First-principles data

crystal, symmetry, case, method, remark, result
Hf2VMo2, R-3m, -, r²SCAN+rVV10, -, density of states within about 0.2 eV of the Fermi level 1.028 states/eV per atom
orthorhombic Al2B3N4As, Imm2, using the Al2B3N4P cell parameters, DFT-LDA, -, density of states within about 0.2 eV of the Fermi level 0.046 states/eV per atom
TiF, R-3m, -, r²SCAN+D3(BJ), "doubtful: the average over energy may be far from the value at the Fermi level itself, and can even change the other way", density of states within about 0.2 eV of the Fermi level 0.326 states/eV per atom; mean Fermi velocity 1.579 10⁵ m/s
Mo3WN2, Pmm2, -, r2SCAN meta-GGA, -, density of states within about 0.2 eV of the Fermi level 0.353 states/eV per atom
tetragonal intermetallic Rh5Cu, P4/mmm, -, DFT (PBEsol), -, "density of states within about 0.2 eV of the Fermi level 1.310 states/eV per atom; Drude plasma energy (mean over directions) 6.989 eV; Drude plasma energy (in the basal plane) 7.355 eV; Drude plasma energy (along c) 6.191 eV; resistivity times mean free path, ρλ (mean over directions) 4.741 10⁻¹⁶ Ω m²; resistivity times mean free path, ρλ (in the basal plane) 4.296 10⁻¹⁶ Ω m²"
tetragonal magnesium scandium hafnium nitride (MgScHf2N), P4/mmm, -, r2SCAN meta-GGA, -, "density of states within about 0.2 eV of the Fermi level 0.456 states/eV per atom; Drude plasma energy (mean over directions) 4.051 eV; Drude plasma energy (in the basal plane) 3.965 eV; Drude plasma energy (along c) 4.218 eV; resistivity times mean free path, ρλ (mean over directions) 14.88 10⁻¹⁶ Ω m²; resistivity times mean free path, ρλ (in the basal plane) 15.42 10⁻¹⁶ Ω m²"
NiAs-type niobium monosulfide, -, -, DFT-LDA, -, density of states within about 0.2 eV of the Fermi level 0.632 states/eV per atom; mean Fermi velocity 5.290 10⁵ m/s
cubic intermetallic Mg3Al, Pm-3m, -, DFT (PBEsol), -, "density of states within about 0.2 eV of the Fermi level 0.409 states/eV per atom; Drude plasma energy (mean over directions) 8.042 eV; resistivity times mean free path, ρλ (mean over directions) 8.666 10⁻¹⁶ Ω m²"